Simulation summary

## indiffusion of atomic fluorine at the nickel/silicon-terminated NiSi(010) surface, axis order b < a < c, 1.7 nm⁻² of F, most stable site (depth ≤ 2.15 Å) to most stable site (depth 2.15–4.3 Å)
RPBE on rescaled rev-vdW-DF2 geometries results
remark: not checked against measurements; metastable, as a structure with a displaced host atom lies lower; a lower route may have been missed; the saddle leads to a state with a displaced host atom; not the effective barrier, as the route passes a lower minimum that would trap the atom
ETS − EIS without zero-point energy: 0.68 eV

## outward diffusive transport of O at the mixed Co–Si termination of CoSi(100), initial state: most stable site 2.15–4.3 Å deep, final state: most stable subsurface site down to 2.15 Å, moving atom: the most weakly adsorbed of 4 O per cell (5.1 nm⁻²), others remain adsorbed
RPBE on rescaled rev-vdW-DF2 geometries results
remark: not checked against measurements; magnetic, but relaxed without spin; not the effective barrier, as the route passes a lower minimum that would trap the atom
ETS − EIS without zero-point energy: 0.82 eV

## outward diffusion of O at the Ir(111) surface, 1.7 O atoms/nm², from its most stable site 2.15 to 4.3 Å deep to that up to 2.15 Å deep
RPBE on rescaled rev-vdW-DF2 geometries results
remark: not checked against measurements; magnetic, but relaxed without spin; the saddle leads to a state with a displaced host atom; not the effective barrier, as the route passes a lower minimum that would trap the atom
ETS − EIS without zero-point energy: 1.87 eV

## Cl out-diffusion at the Si-terminated tetragonal WSi2(112) surface, 1.2 Cl nm⁻², emergence from the most stable subsurface site (2.15–4.3 Å deep) to the most stable surface site
BEEF-vdW on rescaled rev-vdW-DF2 geometries results
remark: not checked against measurements; metastable, as a structure with a displaced host atom lies lower; the saddle leads to a state with a displaced host atom; not the effective barrier, as the route passes a lower minimum that would trap the atom
ETS − EIS without zero-point energy: 0.19 eV

## migration of the N atom from a deeper site toward the Si-terminated (011) surface of PtSi, cell convention b < a < c, N, 1.3 nm⁻², most stable site with depth d ≤ 2.37 Å → most stable site on the surface
rev-vdW-DF2 results
remark: not checked against measurements; a whole plane shifted sideways, so it may depend on the slab's size; the saddle leads to a state with a displaced host atom; not the effective barrier, as the route passes a lower minimum that would trap the atom
ETS − EIS without zero-point energy: 1.37 eV

## outward diffusive transport of Si at the mixed Al–Ni termination of NiAl(110), 1.4 Si nm⁻², emergence from the most stable subsurface site (2.15–4.3 Å deep) to the most stable surface site
BEEF-vdW on rescaled rev-vdW-DF2 geometries results
remark: not checked against measurements; metastable, as a structure with a displaced host atom lies over 1 eV lower; not the effective barrier, as the route passes a lower minimum that would trap the atom
ETS − EIS without zero-point energy: 0.06 eV

## inward migration of S at the ZrSi2(021) surface with Si termination, axes c < a < b, 1.6 S atoms/nm², from its most stable site up to 2.58 Å deep to that 2.58 to 5.16 Å deep
RPBE on rescaled rev-vdW-DF2 geometries results
remark: not checked against measurements; metastable, as a structure with a displaced host atom lies over 1 eV lower; a lower route may have been missed; the saddle leads to a state with a displaced host atom; not the effective barrier, as the route passes a lower minimum that would trap the atom
ETS − EIS without zero-point energy: 1.82 eV

## outward diffusive transport of P at the mixed Co–Si termination of CoSi2(110), P areal density 1.2 nm⁻², from the energetically preferred site 2.15–4.3 Å below the surface to that in the top 2.15 Å
BEEF-vdW on rescaled rev-vdW-DF2 geometries results
remark: not checked against measurements; the saddle leads to a state with a displaced host atom; not the effective barrier, as the route passes a lower minimum that would trap the atom
ETS − EIS without zero-point energy: 0.18 eV

## migration of the S atom from a deeper site toward the Al-terminated (110) surface of Al3Ti, 1.4 S nm⁻², emergence from the most stable subsurface site (2.15–5 Å deep) to the most stable surface site
BEEF-vdW on rescaled rev-vdW-DF2 geometries results
remark: not checked against measurements; metastable, as a structure with a displaced host atom lies over 1 eV lower; the saddle leads to a state with a displaced host atom; not the effective barrier, as the route passes a lower minimum that would trap the atom
ETS − EIS without zero-point energy: 0.90 eV

## outward diffusion of P at the Si-terminated C49-TiSi2(021) surface, axes a < c < b, 1.2 P atoms/nm², from its most stable site up to 2.37 Å deep to that on the surface
BEEF-vdW on rescaled rev-vdW-DF2 geometries results
remark: not checked against measurements; the real surface would probably be partly covered by its own adatoms; a host atom moved far off its site; metastable, as a structure with a displaced host atom lies over 1 eV lower; the saddle leads to a state with a displaced host atom; not the effective barrier, as the route passes a lower minimum that would trap the atom
ETS − EIS without zero-point energy: 0.05 eV

## inward migration of F at the RuAl(100) surface with Al termination, most weakly bound atom of a 5.6 atoms/nm² F adlayer (4 per cell), the rest remaining adsorbed, from its most stable subsurface site within 2.15 Å of the surface to its most stable site at a depth of 2.15–4.3 Å
RPBE on rescaled rev-vdW-DF2 geometries results
remark: not checked against measurements; the shallow and deep sites lie at nearly one depth; metastable, as a structure with another adatom moved lies lower; the saddle leads to a state with another adatom moved; not the effective barrier, as the route passes a lower minimum that would trap the atom
ETS − EIS without zero-point energy: 0.13 eV